δ-titanium(III) nitride, Sc-for-Ti substitution, 12.5% Sc / HSE06 / density of states within about 0.4 eV of the Fermi level: 0.316 states/eV per atom
TiCu4Al (Cmmm) / PBEsol / density of states within about 0.4 eV of the Fermi level: 0.316 states/eV per atom
Rh2NiInB (P2/m) / r2SCAN / density of states within about 0.4 eV of the Fermi level: 0.355 states/eV per atom
Sr4Mg2In6Al7Cd (Amm2), middle pair / optB88-vdW / density of states within about 0.4 eV of the Fermi level: 0.275 states/eV per atom
Ir3RhIn4 (I4/mmm) / HISS / density of states within about 0.4 eV of the Fermi level: 0.327 states/eV per atom
CaCuP (P63/mmc), Ge-for-P substitution, 25% Ge / LDA / density of states within about 0.4 eV of the Fermi level: 0.201 states/eV per atom
MoAl5 (R-3c), vanadium-for-Mo substitution, 1 in 8 / r2SCAN / density of states within about 0.4 eV of the Fermi level: 0.235 states/eV per atom
YCo3Ga2 (P6/mmm) / HSE12 / density of states within about 0.4 eV of the Fermi level: 0.282 states/eV per atom / spin polarisation near the Fermi level: -3.33 % / largest spin moment on one atom: 1.992 μB